{"compound": "BaCd2CTe", "space_group": "#156", "system": "(11-20) face, 8.8-Å-thick slab", "method": "PBE", "VBM depth below vacuum [eV]": 3.86}
{"compound": "ordered PtS0.25Se1.75", "space_group": "#6", "system": "2D form, N = 2 layers", "method": "PBE+D3(BJ)", "remark": "doubtful", "VBM depth below vacuum [eV]": 4.76}
{"compound": "KSbS2", "space_group": "#15", "system": "(001) face, 11.9-Å-thick slab", "method": "r2SCAN+rVV10", "VBM depth below vacuum [eV]": 4.96}
{"compound": "Ga3Al2As2Sb3", "space_group": "#8", "system": "(010) face, 4.2-Å-thick slab", "method": "PBEsol", "VBM depth below vacuum [eV]": 5.12}
{"compound": "PtS2", "space_group": "P-3m1", "system": "sheet, 3 layers", "method": "r2SCAN+rVV10", "VBM depth below vacuum [eV]": 5.64}
{"compound": "MgCd4STe4", "space_group": "#8", "system": "(010) face, 6.9-Å-thick slab", "method": "LDA", "VBM depth below vacuum [eV]": 5.66}
{"compound": "PbGeSSe", "space_group": "#31", "system": "(100) face, 8.1-Å-thick slab", "method": "HSE06", "VBM depth below vacuum [eV]": 5.05}
{"compound": "scheelite-type silver perrhenate", "system": "(001) face, 8.7-Å-thick slab", "method": "r²SCAN", "VBM depth below vacuum [eV]": 7.38}
{"compound": "Si3C5", "space_group": "Cm", "system": "sheet, 2 layers", "method": "HSE06@PBE", "remark": "doubtful: the k-points may have missed a band edge, or a crossing of bands", "VBM depth below vacuum [eV]": 5.41}
{"compound": "Ga2CO", "space_group": "R3m", "system": "(11-20) surface, 8.2 Å film", "method": "PBEsol", "VBM depth below vacuum [eV]": 5.04}
{"compound": "cubic aluminum antimonide", "system": "(110) face, 4.4-Å-thick slab", "method": "HSEsol", "VBM depth below vacuum [eV]": 5.65, "expt.": "ionisation energy 5.22 eV (single crystal, (110) face, 2e+17 carriers per cm³, 300 K, p-type, photoemission threshold)"}
{"compound": "chalcopyrite silver aluminum telluride", "system": "(110) face, 11.0-Å-thick slab", "method": "LDA", "VBM depth below vacuum [eV]": 5.55}